DFT (r2SCAN) run on amorphous indium-zinc oxide (1:2 In:Zn), Zn atom (bonded to 3 O and 1 H; to 4 O without the defect; 1.77 Å from the defect) at an O vacancy with one H 2.9 Å away (charge -1; as H on metal; the missing O was bonded to 4 Zn; the metals nearest to the vacant site are Zn at 1.5 Å, Zn at 1.6 Å, Zn at 1.8 Å, Zn at 2.3 Å and Zn at 3.2 Å) (remark: not checked against measurements; a learned potential made the glass; it may ionize in a larger cell; metals trap two of the electrons, and in HSE06 such forms are almost never as stable as charge +1; without the cell's charged background, about 0.2 eV higher per unit of positive charge; with the core hole its sign may differ) finished: initial-state Zn 1s binding-energy shift (relative to its element's mean in the defect-free film) = 0.60 eV, initial-state Zn 1s binding-energy shift (relative to the same atom without the defect) = 0.52 eV